First-principles data

With DFT (PBEsol), we obtain for Ag at the Au position (Ag(Au)) (site 1 of 3) in AuCuSn₂ (#146) (site fraction 1/6) an a-axis lattice constant of 7.356 Å, a c lattice constant of 15.71 Å, an average distance from the impurity site to the 8 nearest atoms of 2.774 Å and a relative change in volume per atom of -0.056 %.
Calculations on Sc substituting for Y in YCI (C2/m) (25% Sc) with r²SCAN+D3(BJ) yield an a-axis lattice constant of 7.177 Å, a lattice parameter b of 3.840 Å, a c lattice constant of 10.39 Å, an average distance from the impurity site to the 5 nearest atoms of 2.500 Å and a relative change in volume per atom of -2.933 %.
With DFT (PBEsol), we obtain for Cu at the Hf position (Cu(Hf)) in HfO₂ (#29) (site fraction 1/8) an a-axis lattice constant of 5.211 Å, a lattice parameter b of 4.971 Å, a c lattice constant of 5.038 Å, an average distance from the impurity site to the 7 nearest atoms of 2.145 Å and a relative change in volume per atom of -1.402 %.
Calculations on C₅HfSi₄ (#82) with r2SCAN meta-GGA yield an a-axis lattice constant of 7.076 Å and a c lattice constant of 4.524 Å.
With r2SCAN meta-GGA, we obtain for Te at the Sb position (Te(Sb)) (site 3 of 6) in Al₃GaIn₂Sb₆ (#8) (doped with 8.33% tellurium) an a-axis lattice constant of 14.79 Å, a lattice parameter b of 4.488 Å, a c lattice constant of 12.66 Å, an average distance from the impurity site to the 4 nearest atoms of 2.867 Å and a relative change in volume per atom of 1.570 %.
Calculations on Si substituting for As (site 3 of 3) in Ga6As5Sb (R3) (10% Si) with r2SCAN meta-GGA yield an a-axis lattice constant of 6.983 Å, a c lattice constant of 20.12 Å, an average distance from the impurity site to the 4 nearest atoms of 2.397 Å and a relative change in volume per atom of -0.439 %.
With DFT (PBE), we obtain for ordered In₀.₅Ga₀.₅N (#31) an a-axis lattice constant of 3.385 Å, a lattice parameter b of 5.943 Å, a c lattice constant of 5.477 Å, a crystal density of 6.407 g/cm³, an average nearest-neighbor distance ⟨dNN⟩ of 2.013 Å and an average distance from In to its 4 nearest neighbors of 2.161 Å.
With DFT (PBEsol), we obtain for O substituting for C in Ti2CN (R-3m) (14.3% O) an a-axis lattice constant of 3.001 Å, a c lattice constant of 14.72 Å, an average distance from the impurity site to the 6 nearest atoms of 2.188 Å and a relative change in volume per atom of -0.204 %.
With r2SCAN meta-GGA, we obtain for N at the S position (N(S)) (next to 5 Zr) in ordered Hf₀.₂₅Zr₀.₇₅SiS (#107) (site fraction 1/8) an a-axis lattice constant of 4.954 Å, a c lattice constant of 16.19 Å, an average distance from the impurity site to the 5 nearest atoms of 2.527 Å and a relative change in volume per atom of -2.417 %.
With DFT (PBEsol), we obtain for ordered Ga₀.₅Al₀.₅As₀.₅Sb₀.₅ (#25) an a-axis lattice constant of 4.179 Å, a lattice parameter b of 4.180 Å and a c lattice constant of 5.905 Å.
Calculations on a free-standing 2D crystal of HfSSe with DFT-LDA yield an a-axis lattice constant of 3.626 Å, a lattice parameter b of 18.83 Å and a thickness t measured between outermost atomic centres of 3.164 Å.
Calculations on La at the Sr position (La(Sr)) (site 1 of 2) in NO₂SrTa (#12) (site fraction 1/8) with DFT (PBEsol) yield an a-axis lattice constant of 11.38 Å, a lattice parameter b of 8.004 Å, a c lattice constant of 5.718 Å, an average distance from the impurity site to the 12 nearest atoms of 2.806 Å and a relative change in volume per atom of -0.254 %.
With r2SCAN meta-GGA, we obtain for Mo at the Ti position (Mo(Ti)) in CHfN₂Ti₂ (#164) (site fraction 1/8) an a-axis lattice constant of 3.123 Å, a c lattice constant of 7.497 Å, an average distance from the impurity site to the 6 nearest atoms of 2.231 Å and a relative change in volume per atom of 0.278 %.
With DFT (PBE), we obtain for In at the Ge position (In(Ge)) in ordered CoGe₀.₂₅Si₀.₇₅ (#146) (site fraction 1/4) an a-axis lattice constant of 6.347 Å, a c lattice constant of 7.908 Å, an average distance from the impurity site to the 13 nearest atoms of 2.665 Å and a relative change in volume per atom of 2.115 %.
Calculations on Al₄Ba (#71) (biaxially strained by -3% in the (100) plane) with DFT (PBE) yield an a-axis lattice constant of 4.443 Å, a lattice parameter b of 4.671 Å and a c lattice constant of 10.99 Å.
With DFT (PBE), we obtain for Hf at the Nb position (Hf(Nb)) in ordered Ta₀.₅Nb₀.₅P (#44) (20% Hf doping, -2% biaxial strain in the (001) plane ({001} in the parent tetragonal cell)) an a-axis lattice constant of 3.265 Å, a lattice parameter b of 3.280 Å, a c lattice constant of 11.79 Å, an average distance from the impurity site to the 6 nearest atoms of 2.563 Å and a relative change in volume per atom of 1.007 %.
Calculations on AlGa₂PSb₂ (#156) with DFT (PBE) yield an a-axis lattice constant of 4.245 Å and a c lattice constant of 10.38 Å.
Calculations on GeSiW (#12) with r2SCAN meta-GGA yield an a-axis lattice constant of 8.625 Å, a lattice parameter b of 3.266 Å and a c lattice constant of 6.550 Å.
With DFT (PBE), we obtain for Ti at the Al position (Ti(Al)) (6-fold site) in Al₃N₄Y (#12) (site fraction 1/12) an a-axis lattice constant of 9.994 Å, a lattice parameter b of 3.013 Å, a c lattice constant of 5.597 Å, an average distance from the impurity site to the 6 nearest atoms of 2.174 Å and a relative change in volume per atom of -0.100 %.
Calculations on TaNb2P3 (C2) with r2SCAN meta-GGA yield an a-axis lattice constant of 4.711 Å, a lattice parameter b of 11.44 Å, a c lattice constant of 7.445 Å and a lattice angle β of the conventional cell of 108.3 °.
Calculations on a (001) surface slab of Bi₂Ca (ca. 9 Å thick) with DFT (PBEsol) yield an a-axis lattice constant of 4.719 Å, a lattice parameter b of 16.77 Å, an average nearest-neighbor distance ⟨dNN⟩ of 3.114 Å and a thickness t measured between outermost atomic centres of 6.870 Å.
Calculations on epsilon-FeSi (#198) with DFT (PBEsol) yield an a-axis lattice constant of 4.423 Å, a crystal density of 6.444 g/cm³, an average nearest-neighbor distance ⟨dNN⟩ of 2.269 Å and a minimum interatomic distance of 2.269 Å. In experiments on it, a = 4.476 Å (FeSi type (B20)) and the density is 6.1 g/cm³.
Calculations on C₂SiZr (#186) with DFT (PBEsol) yield an a-axis lattice constant of 3.357 Å and a c lattice constant of 10.83 Å.
Calculations on Ga₂Ta₃ (#127) with DFT (PBEsol) yield an a-axis lattice constant of 6.856 Å, a c lattice constant of 3.480 Å, a crystal density of 13.85 g/cm³, an average nearest-neighbor distance ⟨dNN⟩ of 2.560 Å and a minimum interatomic distance of 2.452 Å.